Calculated properties

| Compound | Symmetry | experiment | Method | Remark | Result |
|---|---|---|---|---|---|
| EuF2 | Fm-3m | - | vdW-DF-cx | - | Eu spin magnetic moment m_s 6.71 μB |
| LiEuPSe4 | Ama2, orthorhombic | - | r2SCANh | - | Eu spin magnetic moment m_s 6.91 μB |
| EuF3 | Pnma | - | r2SCAN | - | Eu spin magnetic moment m_s 5.82 μB |
| EuMnO3 | Pnma, orthorhombic | - | optB86b-vdW | - | Eu spin magnetic moment m_s 6.28 μB; Mn spin magnetic moment m_s 2.68 μB |
| rock-salt EuTe | Fm-3m, cubic | ordered moment = 6.94 μB (NaCl type, for Eu, extrapolated to 0 K) | vdW-DF-cx | - | Eu spin magnetic moment m_s 6.81 μB |
| EuSe2 | I4/mcm, tetragonal | - | AM05 | - | Eu spin magnetic moment m_s 6.67 μB |
| EuB6 | Pm-3m | - | vdW-DF2 | - | Eu spin magnetic moment m_s 6.71 μB |
| EuIrGe3 | I4mm, tetragonal | - | BLYP | - | Eu spin magnetic moment m_s 6.76 μB |
| EuZnGeS4 | Fddd | - | PBE0 | - | Eu spin magnetic moment m_s 6.93 μB |
| K2EuSiSe5 | P2_1/c, monoclinic | - | rVV10 | - | Eu spin magnetic moment m_s 6.71 μB |
| Eu9MgB20O41S2 | P6_3/m, hexagonal | - | revPBE+D3 | - | Eu spin magnetic moment m_s 6.34 μB |
| EuCdGeSe4 | Ama2, orthorhombic | - | r2SCAN | - | Eu spin magnetic moment m_s 6.84 μB |
| EuTiO3 | Pm-3m, cubic | - | vdW-DF-cx | - | Eu spin magnetic moment m_s 6.60 μB |
| Eu2W3O12 | C2/c, monoclinic | - | RPBE | - | Eu spin magnetic moment m_s 6.09 μB |
| Eu2O2(SO4) | C2/c | - | BLYP | - | Eu spin magnetic moment m_s 6.06 μB; O spin magnetic moment m_s 0.25 μB |
| tetragonal EuVO4 | I4_1/amd, tetragonal | - | HSE06 | - | Eu spin magnetic moment m_s 5.90 μB |
| double perovskite Ba2EuSbO6 | - | - | r2SCAN+rVV10 | - | Eu spin magnetic moment m_s 5.89 μB |
| rock-salt EuO | - | ordered moment = 6.9 μB (rock salt, for Eu) | PBEsol | - | Eu spin magnetic moment m_s 6.50 μB |
| EuPd2Si2 | I4/mmm, tetragonal | - | PBEsol | - | Eu spin magnetic moment m_s 6.60 μB |
| rock-salt EuS | Fm-3m, cubic | - | r2SCAN | - | Eu spin magnetic moment m_s 6.79 μB |
| EuWO4 | I4_1/a, tetragonal | - | RPBE | - | Eu spin magnetic moment m_s 6.71 μB; W spin magnetic moment m_s 0.04 μB |
| EuIr2Si2 | I4/mmm, tetragonal | - | r2SCAN+rVV10 | - | Eu spin magnetic moment m_s 6.66 μB |
| Eu3Sb4S9 | Pnma, orthorhombic | - | revPBE | it relaxed far from the starting structure | Eu spin magnetic moment m_s 6.76 μB |
| Eu3In2P4 | Pnnm | - | LAK | - | Eu spin magnetic moment m_s 6.86 μB |
| EuGa2Se4 | Fddd, orthorhombic | - | PBEsol | - | Eu spin magnetic moment m_s 6.81 μB |
| Eu2ZnGe2OS6 | P-421m | - | AM05 | - | Eu spin magnetic moment m_s 6.69 μB |
| Li2EuGeS4 | I-42m, tetragonal | - | HSE06+D3 | - | Eu spin magnetic moment m_s 6.90 μB |
| KEuSiS4 | P21 | - | BLYP | - | Eu spin magnetic moment m_s 6.41 μB |
| EuIn2As2 | P63/mmc | - | r2SCAN+rVV10 | - | Eu spin magnetic moment m_s 6.85 μB |
| monazite EuPO4 | - | - | vdW-DF-cx | - | Eu spin magnetic moment m_s 6.07 μB |
| EuAuSb | P6_3/mmc, hexagonal | - | AM05 | - | Eu spin magnetic moment m_s 6.80 μB |
| EuRu4Sb12 | Im-3, cubic | - | r2SCAN | - | Eu spin magnetic moment m_s 6.87 μB |